Compound, Symmetry, Case, Theory, Remark, Result
m-ZrO2 (space group P21/c) with substitutional Nb at 6.25% of cation sites and N at 3.12% of anion sites, -, "zero external stress, random alloy modelled by one Zr30Nb2O62N2 SQS", PBEsol, -, "mean static k value at fixed strain 21.6; lowest principal low-frequency permittivity at constant strain, electronic plus ionic 17.2; middle principal static relative permittivity at fixed strain 23.1; maximum principal static dielectric constant, strain-clamped 24.5"
adsorbed HCO on Rh(111) with preadsorbed CH2CHCH2 at 3.0 per nm², -, lateral cell area: 1.01 nm², rev-vdW-DF2, -, minimum bond length from adsorbed-species carbon to surface rhodium 2.06 Å; minimum bond length from adsorbed-species oxygen to surface rhodium 2.09 Å; C-H bond length of the adsorbed species 1.11 Å; C-O bond length of the adsorbed species 1.30 Å
surface-bound CH2C on silicon-terminated C54-TiSi2(111), -, -, optB88-vdW//rev-vdW-DF2, the same calculation in rev-vdW-DF2 missed its lab check, formation energy referenced to gas-phase CH4 and H2 2.32 eV
the aqueous oxidation of the Si-Si bond of Si(OH)3-SiH3 (a cluster model of silicon) by HO2⁻, -, "4 further explicit waters, etchant at 1 mol/L, multistep oxidation", r2SCAN-D4/SMD//B3LYP-D4, this method missed its lab check; the change with temperature is unreliable, "log10 k (Eyring, per bond, k in s⁻¹, 80 °C, 1 M etchant) 6.7"
AlH2(acac)* on Cu(111), -, acac: acetylacetonate, optB88-vdW//rev-vdW-DF2, "the same calculation in rev-vdW-DF2 missed its lab check; some starts fell apart, so it may be short-lived", "adsorption energy (negative values indicate binding) -1.37 eV; formation energy taking Al(s), CH4(g), H2O(g) and H2(g) as the reference states 2.52 eV"
gas-phase dissociative electron attachment e⁻ + ZnPh2 → ZnPh⁻ + Ph, -, -, B2GP-PLYP-D3(BJ)//ωB97X-D3(BJ), not checked against measurements, thermochemical threshold Eth(0 K) 2.48 eV
uncovered (110) face of molybdenum, -, "C atom (bonded to 3 H and Si; one of 3 alike) of intact adsorbed SiMe3Cl, adsorbate coverage of 0.89 per nm²", r2SCAN ΔSCF on r2SCAN+rVV10 geometries, "its lab check passed, but had no case like this; at best metastable, as a reacted form is lower", "binding energy of the C 1s photoemission line (zero at the Fermi level, calibrated using one measured line) 284.46 eV"
gas-phase dissociative electron attachment e⁻ + Zn(NEt2)2 → Zn(NEt2)⁻ + NEt2, -, -, r2SCAN-D4//ωB97X-D3(BJ), not checked against measurements, thermochemical threshold Eth(0 K) 1.67 eV
gas-phase dissociative ionization e⁻ + WO2(OMe) → WO2⁺ + OCH3 + 2 e⁻, -, -, ωB97M-V//ωB97X-D3(BJ), not checked against measurements, thermochemical threshold Eth(0 K) 13.68 eV
wurtzite AlN(0001) film sandwiched between N-terminated VN(111) electrodes under short-circuit conditions, -, "single-domain film of 8 cation layers, sharp interfaces, rocksalt VN electrodes strained to the film lattice", LDA on r2SCAN+rVV10 geometries, the same calculation in r2SCAN+rVV10 missed its lab check; the electrode is strained by up to 5.6%; an electrode reconstructed; includes any change in the interface's bonding, n-type SBH difference between polarization states (away from minus toward the electrode) -0.48 eV
Si dangling bond (backed by two O and one Si) with added H near the interface of SiO2 on Si0.75Ge0.25(110) strained to Si, -, "a-SiO2 side of interface 1, d = 1.4 Å", r²SCAN, one site in one model; a lower structure may be missing; the same calculation in HSE06 missed its lab check, binding energy (positive if bound) relative to interstitial H 9.5 Å into the Si0.75Ge0.25 (Fermi level at the VBM of Si0.75Ge0.25) 2.70 eV; binding energy (positive if bound) relative to interstitial H 9.5 Å into the Si0.75Ge0.25 (Fermi level at mid-gap of Si0.75Ge0.25) 3.03 eV; binding energy (positive if bound) relative to interstitial H 9.5 Å into the Si0.75Ge0.25 (Fermi level at the CBM of Si0.75Ge0.25) 2.76 eV
"bare WC(0001), ending in W versus methylated amorphous SiO2 (a model of SiOCH), with 2.8 Si-CH3 and 1.4 OH per nm²", -, "initial uptake of bis(ethylcyclopentadienyl)ruthenium after the inhibitor aniline (100 Pa; a full layer wherever it stays), precursor at 10 Pa", transition-state theory on r2SCAN+rVV10 (no better than guessing on published processes), "this method missed its lab check on sticking probabilities; first steps on ideal surfaces, not a film's selectivity; one patch of a glass that a learned potential made; the slab may have a lower form; this approach missed its lab check on selectivity; uptake on SiOCH is rough; uptake on WC(0001) may be too high", "log₁₀ of the uptake selectivity ratio, WC(0001) over SiOCH, at 250 °C 11.1; log₁₀ of the uptake selectivity ratio, WC(0001) over SiOCH, at 350 °C 8.5"
"hydrogen-passivated (2×1) reconstruction of the silicon (001) surface, outside the reaction site", -, "reaction B2H6(g) → BH3* + BH3(g) (dissociative adsorption) at the two atoms of one dimer (bare Ge and bare Ge), lateral cell area of 2.36 nm²", ωB97M-V//r2SCAN+rVV10 with a CCSD(T) cluster correction, r2SCAN+rVV10 missed its lab check on barriers; the products lie above the transition state; the saddle covers only part of the step, "Ea from the adsorbed state 0.60 eV; energy of the transition state above the separated reactants 0.23 eV; overall reaction barrier, maximum energy rise from any state to a subsequent state, including product desorption 0.69 eV"
gaseous Ir(SiH3)Cl2, -, -, PBE0-D3(BJ)//ωB97X-D3(BJ), "the singlet is spin-contaminated, so the true gap may be twice this; strong spin-orbit coupling is left out", E(singlet) − E(triplet) 21.8 kJ mol⁻¹
"chlorine-passivated (2×1) reconstruction of the silicon (001) surface, outside the reaction site", -, "reaction SiH4(g) → SiH3* + H* (dissociative adsorption) at the two atoms of one dimer (bare Si and bare Si), lateral cell area of 2.36 nm²", rev-vdW-DF2//r2SCAN+rVV10, not checked against measurements, precursor-state adsorption energy before reaction (negative = bound) -0.52 eV; ΔE_rxn from the separated reactants to the product -2.18 eV
chain-C6 adsorbed on Ni-terminated δ-Ni2Si(100) (axes b < a < c), -, chain-C6: a chain of bare carbon atoms, r2SCAN+rVV10//rev-vdW-DF2, the same calculation in rev-vdW-DF2 missed its lab check, formation energy referenced to gas-phase CH4 and H2 12.41 eV
wurtzite ZnO alloyed with Mg at 33.3% of the cation sites, -, "(0001) thin film under 0% biaxial strain, one quasirandom Zn32Mg16O48 supercell, monodomain state", r2SCAN+rVV10, not checked against measurements, second-order elastic constant C11 208 GPa; second-order elastic constant C12 124 GPa; second-order elastic constant C13 110 GPa; second-order elastic constant C33 197 GPa; second-order elastic constant C44 43 GPa
"freestanding ZrO2 membrane with (-111) faces and 5 cation layers, derived from the monoclinic P21/c polymorph", -, with 4 adsorbed HF per face in a 44 Å² surface unit cell, r2SCAN+rVV10, not checked against measurements, diagonal component of the surface stress tensor along the 6.76 Å cell edge (tension positive) -0.67 N/m; surface stress component perpendicular to the 6.76 Å axis (positive in tension) -0.39 N/m; absolute shear surface stress along the 6.76 Å lattice vector 0.65 N/m
loss of O⁻ from RuOBr3 on gas-phase electron attachment to leave neutral RuBr3, -, -, ωB97M-V//ωB97X-D3(BJ), "not checked against measurements; unsure, as CCSD(T) disagrees", thermochemical threshold Eth(0 K) 2.51 eV
substitution step from [MoF(OH)3(H2O)2] + HF to [MoF2(OH)2(H2O)2] + H2O in water, -, -, PBE0-D3(BJ)/SMD//B3LYP-D4 with 12 explicit outer waters, "not checked against measurements, and ωB97M-V/SMD's mean absolute error on binding constants is 1.8 log units", base-10 logarithm of the equilibrium constant at 25 °C 3.5
the gas-phase dissociative electron attachment e⁻ + CoF2Cl → CoFCl⁻ + F, -, -, ωB97M-V//ωB97X-D3(BJ), not checked against measurements, thermochemical threshold Eth(0 K) 0.55 eV
amorphous InGaZnO4, -, "O atom (neighbours Ga at 1.89 Å (which has 4 O), Zn at 1.96 Å (4 O), Zn at 1.99 Å (4 O), Zn at 2.00 Å (4 O)), defect-free, quenched sample 6", HSE06 ΔSCF on r2SCAN geometries, not checked against measurements; a learned potential made the glass, ΔBE(O 1s) relative to the O mean in the defect-free film 0.88 eV
Sn_Se substitutional impurity in free-standing monolayer SnSe with a puckered honeycomb lattice, -, -, r2SCAN+rVV10, such values missed their lab check, transition level ε(0/-) measured from the VBM 0.83 eV; transition level ε(0/-) measured down from the CBM 0.56 eV; ε(0/-1) vs. vacuum -3.82 eV; transition level ε(-/2-) measured from the VBM 1.22 eV; transition level ε(-/2-) measured down from the CBM 0.16 eV; ε(-1/-2) vs. vacuum -3.43 eV
reaction H2* → 2 H* on Al-terminated θ-CuAl2(001) precovered with 15.7 Al per nm², -, lateral cell area: 1.46 nm², harmonic transition-state theory on RPBE//rev-vdW-DF2, the surface itself rearranges, log10 of the backward rate constant in site⁻¹ s⁻¹ at 300 °C and unit coverages 5.0; log10 of the reaction probability per incident gas molecule at 300 °C -8.4
a-SiO2 with an OH site density of 4.1 sites/nm², -, "reaction O-H* + MoF6 → O-MoF5* + HF at a full inhibitor layer of butylphosphonic acid (bound by BuPO3H2 + OH* → PC4H10O3* + H2O; 3.4 per nm²), less one molecule per cell,, slab cell with a surface area of 1.45 nm²", optB88-vdW//r2SCAN+rVV10, not checked against measurements; one patch of a glass that a learned potential made; the slab has a lower form, reaction energy from the separated reactants to the adsorbed products -0.24 eV
β-Si3N4(0001) with 6.0 NH2 and 6.0 NH per nm², -, "band of the antisymmetric C-H stretch of CH3 bonded to C (6 modes per cell) at the reacting site after the step N-H* + Hf(NEtMe)4 → N-Hf(NEtMe)3* + HNEtMe, 1.5 nm² cell", rev-vdW-DF2, not checked against measurements; the product may have lower forms, "infrared intensity I⊥ (per cell, field perpendicular to the surface plane) 30 km/mol"
hydroxylated hexagonal La2O3(0001) at a coverage of 10.0 OH per nm², -, "reaction OH* + EtSH → SEt* + H2O (surface group's replacement), lateral cell area of 1.20 nm²", ωB97M-V//r2SCAN+rVV10, not checked against measurements; a barrierless path may exist; a higher saddle may lie on the way; a lower path may exist; the product isn't quite the equation's; the saddle covers only a later part of the step, "activation barrier from an intermediate 0.03 eV; energy of the transition state above the separated reactants -0.76 eV; reverse activation energy from an intermediate 0.11 eV; overall reaction barrier, maximum energy rise from any state to a subsequent state, including product desorption 0.54 eV"
a stack of amorphous HfO2 between TiN(001) electrodes with 5.2 more O per nm², -, interface 1, LAK, one small model of the interface; the same calculation in HSE06 failed its lab check, E_CBM(oxide) − EF 2.44 eV
α-Al2O3, R-3c, "Ca on Al's site, charge -1", r²SCAN, -, "avg. Bader charge (2 O sites, 4.2 Å from defect center) -1.67 e"
oxidation of the Si–Si bond in the silicon cluster model Si(SiH3)2(OH)–SiH3 by aqueous peracetic acid, -, "microsolvated by 3 additional H2O, c(etchant) = 1 mol/L, oxidation in multiple steps", DLPNO-CCSD(T)/CBS//B3LYP-D4 plus ωB97M-V/SMD solvation, this method missed its lab check; the change with temperature is unreliable, "log10 k (Eyring, per bond, k in s⁻¹, 80 °C, 1 M etchant) -3.5"
amorphous In-Ga-Zn oxide (In:Ga:Zn = 1:1:4), -, "In atom (bonded to 5 O; 2.74 Å from the defect) at interstitial H (charge -1; as a hydroxyl; nearest metals Zn at 2.4 Å, Zn at 2.6 Å, Zn at 2.6 Å, Ga at 2.7 Å and In at 2.7 Å)", LAK on r2SCAN geometries, "such values missed their lab check, which had only other elements; a learned potential made the glass; the structure isn't a minimum in HSE06; it may ionize in a larger cell; metals trap two of the electrons, and in HSE06 such forms are almost never as stable as charge +1", indium-115 quadrupolar coupling C_Q -142 MHz
tantalum metal (Ta), Im-3m, Ni on Ta's site at the top of the slip by 1/2[1-11] on (110), r²SCAN, not checked against measurements, "E_seg at the site nearest the fault plane, negative for binding -0.106 eV; Δγ per 1% of sites (dilute random solution estimate) -0.8 mJ/m²"